[HSE06] trigonal tellurium (P3₁21), substitutional Ge, chemical potentials referenced to the elemental phases (remark: an unsure finite-size correction; not checked against measurements): defect formation energy with E_F halfway between the VBM and CBM = 0.47 eV, ground-state defect charge for E_F − E_V = E_g/2 = -2 e, E_form at the VBM (q = -1) = 1.17 eV, E_form at the VBM (q = -2) = 1.20 eV
[r²SCAN] amorphous In-Zn oxide (In:Zn = 1:1), O atom (bonded to 2 In and 2 Zn; 3.41 Å from the defect) at an O vacancy (charge +2; the missing O was bonded to 1 In and 3 Zn; nearest metals Zn at 2.0 Å, Zn at 2.2 Å, Zn at 2.5 Å, In at 2.6 Å and Zn at 3.4 Å) (remark: not checked against measurements; a learned potential made the glass; without the cell's charged background, about 0.2 eV higher per unit of positive charge; with the core hole its sign may differ): O 1s binding energy shift in the initial-state approximation, relative to the O mean in the pristine film = -0.34 eV, O 1s BE shift (initial state only, same atom, defective minus pristine) = 0.14 eV
[r²SCAN] Re at the Σ7 (321)[-111] symmetric tilt grain boundary in bcc Mo, substituting for Mo 2.9 Å from the boundary plane, one solute atom per 0.93 nm² (remark: this method missed its lab check): energy of the segregated solute minus that of the solute on a substitutional site in bulk Mo = -0.07 eV
[B3LYP-D4/C-PCM] intermediate in the aqueous cleavage of the In-P bond of In(OH)2(H2O)-PH2 (a cluster model of InP) by acid hydrolysis with H3O⁺, 3 further explicit waters, etchant at 1 mol/L, hydrolysis; at this point: with the bond whole and no new group other than water on the metal: In–P(leaving group) distance = 2.600 Å
[harmonic transition-state theory on r²SCAN+rVV10//rev-vdW-DF2] bond scission of adsorbed CH₃C(O)NCH that gives CH₃C(O)NC* and H* on ruthenium (0001) (remark: the same calculation in rev-vdW-DF2 missed its lab check on barriers): log10 k_fwd (s⁻¹) at 200 °C = 9.0, log10 k_fwd (s⁻¹) at 300 °C = 9.8, log10 k_fwd (s⁻¹) at 400 °C = 10.4, log10 of the reverse rate constant in s⁻¹ at 300 °C, per site at unit coverages = 5.3
[HSE06-D3(BJ) on r²SCAN+rVV10 geometries] isolated N atom on a free-standing pristine graphene sheet (remark: r2SCAN+rVV10 missed the one such barrier measured; bonds of the sheet break open; partly strain, at r2SCAN+rVV10's lattice constant): saddle-point energy for passage through the sheet relative to the isolated atom = 4.15 eV, energy relative to ½ N2 (at the transition state for passing through) = 9.02 eV
[PBE0-D3(BJ)//ωB97X-D3(BJ)] gaseous MoCp2(OH)⁺, singlet, cation of: bis(cyclopentadienyl)(hydroxo)molybdenum: singlet–triplet electronic energy gap (E_T − E_S) = 0.29 eV
[r²SCAN+rVV10//rev-vdW-DF2] Ti(C₂H₅)F₃* + H* → TiF₃* + C₂H₆* on Al-terminated Al₃Ti(110) (remark: this method puts whole depositions too far uphill; may include the slab's own magnetism): reaction energy for separately adsorbed reactants and products = 0.03 eV